We ran DFT-r2SCAN on hafnium-doped wurtzite Zn0.67Mg0.33O (2.08% of the cation sites) with 2.08% compensating cation vacancies (zero stress, one Zn30Mg16HfO48 special quasirandom structure (SQS), single-domain) (remark: not checked against measurements) and found that its piezoelectric constant e33 is 1.74 C/m², its piezoelectric constant e31 is -0.56 C/m², its piezoelectric constant e15 is -0.40 C/m² and its piezoelectric constant e31,f of a clamped film is -1.76 C/m².

When a random atom in amorphous multicomponent oxide with In, Ga and Zn cations in a mole ratio of 10:1:1 (in the absence of defects) is calculated with LAK ΔSCF on r2SCAN geometries (remark: not checked against measurements; a learned potential made the glass), the core-level Ga 2p binding-energy shift (relative to its element's mean in the defect-free film, mean over 8 sites) is 0.10 eV, the core-level Ga 2p binding-energy shift (relative to its element's mean in the defect-free film, lowest of 8 sites) is -0.11 eV, the core-level Ga 2p binding-energy shift (relative to its element's mean in the defect-free film, highest of 8 sites) is 0.43 eV, the scatter (1σ) of the core-level Ga 2p binding-energy shift (over 8 sites) is 0.18 eV, the core-level Ga 2p binding-energy shift (relative to its element's mean in the defect-free film, mean over the 4 sites where it's bonded to 4 O) is 0.17 eV and the core-level Ga 2p binding-energy shift (relative to its element's mean in the defect-free film, mean over the 4 sites where it's bonded to 5 O) is 0.02 eV.

We ran harmonic transition-state theory on RPBE//rev-vdW-DF2 on CH3C(O)CHCCH(a) → CH3CCHCCH(a) + O(a) on IrAl(110)-Al/Ir and found that its log10 of the forward rate constant in s⁻¹ (200 °C) is -1.1, its log10 of the forward rate constant in s⁻¹ (300 °C) is 1.2, its log10 of the forward rate constant in s⁻¹ (400 °C) is 2.9 and its log10 of the backward rate constant in s⁻¹ (300 °C, per site at unit coverages) is 2.7.

We ran r2SCAN-D4/SMD//B3LYP-D4 on the aqueous cleavage of the Si-Si bond of SiH-Si under the dimer of a nine-atom cage cut from Si(100) and capped with H (a cluster model of silicon) by water (microsolvated by 3 additional waters, in pure water, associative channel, not the lowest located) (remark: this method missed its lab check; the vibrations don't confirm a saddle) and found that its Gibbs energy barrier at 25 °C (largest rise from the reactants or any minimum reached first) is 120.7 kJ/mol.

We ran r2SCAN-D4//ωB97X-D3(BJ) on gaseous Bi(OH) (name: hydroxobismuth) (remark: not checked against measurements) and found that its vertical ionization energy is 7.91 eV, its adiabatic ionization energy is 7.89 eV, its vertical electron affinity is 0.95 eV, its adiabatic electron affinity is 1.10 eV and its anion vertical detachment energy is 1.11 eV.

We ran r2SCAN on r2SCAN+rVV10 geometries on Al in place of Ga at the 180° domain wall on (21-30) in wurtzite GaN (an IDB* with a kink every 2½ cells, whose step moves those kinks, charge 0, one defect per 87 Å² of wall) (remark: not checked against measurements) and found that its binding energy to the wall (positive if they attract) is 0.062 eV and its size of its energy difference between the two domains is 0.000 eV.

We ran DFT-PBEsol on the 180° ferroelectric domain wall parallel to (010) in the polar orthorhombic (Pca2_1) phase of HfO2 (with the tetragonal pattern reversed and the polar layers in register, which is locally Pbca, strained across the polar axis by -3% along a and 0% along b) (remark: not checked against measurements) and found that its wall energy is -50.2 mJ/m², its barrier for the whole wall to move one step (with oxygen crossing the cation plane) is 244.4 mJ/m² and its change in polarization across the wall (with oxygen crossing the cation plane) is 134.9 μC/cm².

We ran RPBE ΔSCF on r2SCAN+rVV10 geometries on an S atom (in CHOS; bonded to C, and to 3 Ru of the surface) of reacted COS (turned into CHOS (with H from the slab, on Ru)) on H/Ru(0001) (1 ML, fcc hollow) (adsorbate coverage of 0.99 per nm²) (remark: not checked against measurements; other products may be lower) and found that its core-level S 2p3/2 binding-energy shift (relative to S bonded to C in gaseous COS, after adding the adsorbate-free surface's work function) is -3.47 eV.

When the reaction Mo(CO)6 → Mo(CO)5* + CO at a full inhibitor layer of (dimethylamino)dimethyl(octyl)silane (bound by SiMe2(nOct)(NMe2) + H* → SiC10H23* + C2H7N; 2.7 per nm²) on non-crystalline Al2O3 with 7.2 surface OH groups per square nanometer (at a gas pressure of 10 Pa, in a 1.11 nm² simulation cell) is calculated with transition-state theory on rev-vdW-DF2//r2SCAN+rVV10 (remark: not checked against measurements; from a constrained structure, not a true saddle; one patch of a glass that a learned potential made; the final products' energy is unknown; the slab has a lower form; with estimated vibrations), the log10 of the net rate per site in s⁻¹, ignoring competing reactions (150 °C) is -71.6, the log10 of the net rate per site in s⁻¹, ignoring competing reactions (250 °C) is -58.0 and the log10 of the net rate per site in s⁻¹, ignoring competing reactions (350 °C) is -48.7.

When Si-terminated Mo3Si(110) with one Mo atom 2.4 Å below the surface replaced by O (O moves off-site on relaxation) is calculated with RPBE on rescaled rev-vdW-DF2 geometries (remark: the same calculation in rev-vdW-DF2 missed its lab check on pure metals), the substitution energy (O taken from gaseous H2O minus H2, Mo returned to solid Mo) is 2.98 eV and the segregation energy (from the like site 4.1 Å deep, negative if this site is favored) is -0.21 eV.

When an O atom (bonded to 3 Ga; 3.31 Å from the defect) at an O vacancy holding two H (charge 0; as two H on metals; the missing O was bonded to 1 Ga and 2 Zn; nearest metals Zn at 1.7 Å, Ga at 2.2 Å, Zn at 2.6 Å, Zn at 3.3 Å and Ga at 3.7 Å) in low-density a-InGaZnO4 (ρ = 5.53 g/cm³) is calculated with DFT-r2SCAN (remark: such values missed their lab check; a learned potential made the glass; includes a lasting rearrangement of the glass), the quadrupole coupling C_Q of ¹⁷O is 4.80 MHz and the field-gradient asymmetry η is 0.68.

We ran harmonic transition-state theory on r2SCAN+rVV10//rev-vdW-DF2 on surface decomposition of SiHF3* to SiHF2* + F* on the Si termination of TaSi2(10-12) (remark: the same calculation in rev-vdW-DF2 missed its lab check on barriers; a lower path, on which other bonds change too, may exist) and found that its log10 of the forward rate constant in s⁻¹ (200 °C) is 2.9, its log10 of the forward rate constant in s⁻¹ (300 °C) is 4.4, its log10 of the forward rate constant in s⁻¹ (400 °C) is 5.5, its log10 of the backward rate constant in s⁻¹ (300 °C, per site at unit coverages) is 4.2 and its log10 of the reaction probability per collision from the gas (300 °C) is -8.6.

When the Si PKA in Si in No. 227 (PKA coordinated by 4 Si, 144-atom supercell, 0 K, recoil direction [-1 -0.52 -0.09], 43° from the direction to a bonded neighbor, impact parameter 1.2 Å with the Si atom 3.7 Å ahead) is calculated with r2SCAN molecular dynamics, the farthest excursion of the struck atom (after a recoil of 6.91 eV) is 1.79 Å, the farthest excursion of the struck atom (after a recoil of 8.29 eV) is 2.16 Å, the farthest excursion of the struck atom (after a recoil of 9.95 eV) is 2.50 Å, the farthest excursion of the struck atom (after a recoil of 11.9 eV) is 2.72 Å, the farthest excursion of the struck atom (after a recoil of 14.3 eV) is 2.88 Å and the farthest excursion of the struck atom (after a recoil of 17.2 eV) is 3.18 Å.

When Hf/N-terminated HfN(100) with adsorbed HfNBr is calculated with RPBE//rev-vdW-DF2 (remark: the same calculation in rev-vdW-DF2 missed its lab check), the formation energy (against Hf(s), HBr(g), NH3(g) and H2(g)) is -1.81 eV.

We ran RPBE//rev-vdW-DF2 on MoF2(ads) on Si-terminated MoSi2(112), tetragonal phase (remark: the same calculation in rev-vdW-DF2 missed its lab check; the surface itself rearranges; some starts fell apart, so it may be short-lived) and found that its formation energy (against Mo(s), HF(g) and H2(g)) is -0.28 eV.

We ran RPBE on Ta in No. 229 (uniaxial tension along [111] superimposed on a constant hydrostatic tensile stress of 2 GPa, other stress components relaxed, stress and strain relative to the hydrostatic state) and found that its true tensile stress (at 1% tensile strain) is 1.84 GPa, its true tensile stress (at 2.5% tensile strain) is 4.56 GPa, its true tensile stress (at 5% tensile strain) is 8.51 GPa, its true tensile stress (at 7.5% tensile strain) is 10.9 GPa, its true tensile stress (at 8.8% tensile strain) is 11.3 GPa and its true tensile stress (at 9.4% tensile strain) is 11.3 GPa.

We ran optB88-vdW//rev-vdW-DF2 on the reaction AlCpI* → Al(Cp)* + I* on Al-terminated γ-TiAl(110) (remark: this method puts whole depositions too far uphill) and found that its reaction energy (each species adsorbed separately) is 0.13 eV.

We ran PBE0-D3(BJ)//ωB97X-D3(BJ) on the gas-phase dissociative ionization e⁻ + MgCp(NHMe) → Mg(NHMe)⁺ + Cp + 2 e⁻ (remark: not checked against measurements) and found that its thermochemical threshold energy at 0 K is 10.55 eV.

When the Lu adatom on Al-terminated L12 Al3Lu(110) (most stable bulk-truncated termination) is calculated with DFT-r2SCAN (remark: this method missed its lab check on pure metals' adatoms; its lowest form is Lu on Al's site plus Al adatom; uses lower magnetic states in which it wasn't relaxed; this ideal face wouldn't be stable in equilibrium), the migration barrier (across [001]) is 1.13 eV, the activation energy of diffusion, formation plus migration (across [001], stoichiometric crystal at 300 °C) is 1.96 eV and the migration barrier counted from the lowest metastable state on its path (across [001]) is 1.05 eV.

We ran rev-vdW-DF2//r2SCAN+rVV10 on SiH4 adsorbed on bare Cu(111) (0.88 nm² cell) (remark: this method missed its lab check on desorption) and found that its molecular adsorption energy (negative if bound) is -0.22 eV.

When the gas-phase dissociative electron attachment e⁻ + SiEtF3 → SiEtF2⁻ + F is calculated with r2SCAN-D4//ωB97X-D3(BJ) (remark: not checked against measurements), the thermochemical threshold energy at 0 K is 5.47 eV.

We ran LAK + Boltzmann transport with a constant mean free path on ZrGeTe in No. 129 (structure optimized with r2SCAN) (remark: the same calculation in r2SCAN missed its lab check; so anisotropic that a polycrystal's value can lie far from the mean) and found that its apparent carrier density from the size of the mean Hall coefficient at 295 K is 0.497 ×10²² cm⁻³ and its Hall mobility at 295 K per nm of mean free path is 4.00 cm²/(V s).

When a C_Ce center in ceria (CeO2) is calculated with r2SCAN with HSE06 band edges (remark: such peaks were too low in GaN), the emission peak if radiative (electron capture at charge +1) is 1.94 eV.

We ran r2SCAN+rVV10//rev-vdW-DF2 on the reaction CoCl2* + H* → CoCl* + HCl* on Co/Si-terminated CoSi2(110) (remark: this method puts whole depositions too far uphill) and found that its reaction energy (each species adsorbed separately) is 0.31 eV.